With r²SCAN, we obtain for tetragonal CaSb2 (calcium diantimonide) [P4/nmm] a ρ of 5.06 g/cm3, a decomposition energy (negative if stable) of 109 meV per atom, an E_coh of 3.01 eV atom⁻¹ and a DOS at EF of 0.26 per eV per atom.
Calculations on rhombohedral CsLuO2 [R3m] with r2SCANh yield a theoretical direct band gap of 4.51 eV, a ρ of 7.98 g/cm3 and a decomposition energy (negative if stable) of 28 meV per atom. As measured, CsLuO2 (phase not stated) has a density of 7.8 g/cm³.
With r²SCAN, we obtain for orthorhombic V4Co2Ni3Si3 [Amm2] an average volume per atom of 11.7 Å³ per atom.
Calculations on triclinic Rb2CuP3S9 [P1] with HSEsol yield a theoretical direct band gap of 3.43 eV, a ρ of 2.47 g/cm3 and a decomposition energy (negative if stable) of 32 meV per atom.
With r²SCAN, we obtain for cubic NaBiTi2O6 (sodium bismuth titanate) [Fm-3m] a ρ of 6.11 g/cm3 and an E_coh of 5.53 eV atom⁻¹. Experiment gives Na0.5Bi0.5TiO3 (alloy, rhombohedral perovskite, R3c) a density of 6.01 g/cm³ (ceramic, X-ray density, powder XRD Rietveld).
Calculations on cubic ordered Hf0.5Ti0.5F3 [Fm-3m] with r²SCAN yield a theoretical direct band gap of 0.56 eV.
Calculations on tetragonal NaV2O4 [I41/amd] with r²SCAN yield a ρ of 4.06 g/cm3, a decomposition energy (negative if stable) of 95 meV per atom, an E_coh of 5.58 eV atom⁻¹ and a DOS at EF of 0.25 per eV per atom.
With r2SCAN+U, we obtain for triclinic OsVF8 [P-1] (remark: the magnetic order is undecided) a maximum magnetic moment on an individual atom of 0.92 μB, a μ_0M_s of 0.00 T and an energy of the lowest non-ferromagnetic order relative to the ferromagnetic state of -7 meV per magnetic atom.
Calculations on NiCrS2 [R3m] with r2SCAN+rVV10 yield a maximum magnetic moment on an individual atom of 2.75 μB, a μ_0M_s of 0.40 T, a magnitude of the spin polarization at the Fermi level of 74 % and an energy of the lowest non-ferromagnetic order relative to the ferromagnetic state of 22 meV per magnetic atom.
With r²SCAN, we obtain for NiPdGe [P4/nmm] an energy released upon reaction with solid S of 0.55 eV atom⁻¹.
Calculations on trigonal Li3SmSb2 [P-3m1] with r²SCAN (remark: 4f moments left out) yield a net spin moment of 0.00 μ_B/atom.
Calculations on hexagonal ordered Hf0.5Zr0.5Co3B2 [P6/mmm] with PBE yield a net spin moment of 0.00 μ_B/atom.
With r²SCAN, we obtain for EuRh2H4 [I41/a] a net spin moment of 1.00 μ_B/atom.
Calculations on simple cubic Ge [Pm-3m] with PBE yield a ρ of 6.06 g/cm3, a decomposition energy (negative if stable) of 245 meV per atom, an E_coh of 3.49 eV atom⁻¹ and a DOS at EF of 0.48 per eV per atom. Experimentally, Ge (Fd-3m) has a cohesive energy of 372 kJ/mol (bulk heat of sublimation). Experimentally, Ge (diamond cubic, Fd-3m) has a density of 5.323 g/cm³ (293 K).
With r²SCAN, we obtain for hexagonal RbBaTl4 [P6/mmm] an average volume per atom of 37.7 Å³ per atom.
Calculations on TiVO3 [R3c] with PBE+U yield a stabilization energy of the best altermagnetic state over the best non-altermagnetic state of 11.3 meV per magnetic atom and a max. AM spin splitting of 0.14 eV.
Calculations on CrVO3 [P2/c] with r2SCAN+U yield a ρ of 5.04 g/cm3 and a decomposition energy (negative if stable) of 7 meV per atom.
With PBE, we obtain for orthorhombic ZrIrSi [Pnma] (without spin polarization) an enthalpy of formation of -1.12 eV atom⁻¹.
With r²SCAN, we obtain for monoclinic BaB2O3F2 [P21] an average volume per atom of 10.9 Å³ per atom.
With r2SCAN+rVV10, we obtain for As2TeSe2 [Cmc21] a min. optical phonon freq. (Γ point) of 39 cm^-1 and a highest optical phonon frequency for q → 0 including the nonanalytic term of 269 cm^-1.
With PBEsol, we obtain for monoclinic Zr2Nb3Si4 [P21/c] a net spin moment of 0.00 μ_B/atom.
With r²SCAN, we obtain for Na3BiO4 [P2/c] a ρ of 5.48 g/cm3, a decomposition energy (negative if stable) of -85 meV per atom and an E_coh of 3.64 eV atom⁻¹.
With RPBE against the same mixture, we obtain for Li2AuCl3 [R-3m] (compare: mixture) a RPBE formation energy with respect to the mixture of competing phases of 15 meV per atom.
Calculations on rhombohedral K4ZnP2 [R-3m] with r2SCAN+rVV10 yield an enthalpy of formation of -0.52 eV atom⁻¹.